First-principles data

Calculations on Ba₅P₂OSe in P4/mmm with PBEsol (remark: without LO-TO splitting) yield a highest optical phonon frequency at Γ of 297 cm^-1. With PBEsol, we obtain for Cd₃SbCl₃ in Pm (remark: without LO-TO splitting) a highest optical phonon frequency at Γ of 245 cm^-1. Calculations on GeSc2Se2Te2 in R-3m with SevenNet-l3i5 (machine-learned potential) (remark: without LO-TO splitting) yield a highest optical phonon frequency at Γ of 298 cm^-1. With MACE-MPA-0 (machine-learned potential), we obtain for GaPt₂Mg₄Ge in P6̄m2 (remark: without LO-TO splitting) a highest optical phonon frequency at Γ of 316 cm^-1.